DFT results

According to TASK, O vacancy decorated with 2 H atoms near the amorphous HfO$_{2}$/amorphous Al$_{2}$O$_{3}$ interface (0.1 Å into the a-Al$_{2}$O$_{3}$ from interface 1) (remark: one site in one model; shallow levels aren't counted; the passivant doesn't stay bonded at the defect; the defect moves or rebonds away from this site; a nearby site is lower; a lower state of another sort isn't counted; its depth differs with its charge) has a q(E$_{F}$ = E$_{VBM}$), a-HfO$_{2}$ of 4 e and an equilibrium defect charge in the n-type limit, E$_{F}$ = E$_{C}$ of amorphous HfO$_{2}$ of 0.00 e.